LaBr2 in No. 160, +2.4% (0001) biaxial strain, out-of-plane dimension fixed by HSE06+D3(BJ) (remark: doubtful: the average over energy may be far from the value at the Fermi level itself, and can even change the other way) → DOS within ~0.2 eV of E_F 1.273 states/eV per atom
B2 TiCo in No. 221, +2.25% shear deformation between [001] and [110] by r2SCAN+SOC → DOS within ~0.2 eV of E_F 0.602 states/eV per atom, highest spin magnetic moment among all atomic sites 1.366 μB, highest atom-resolved orbital moment m_L in absolute value 0.039 μB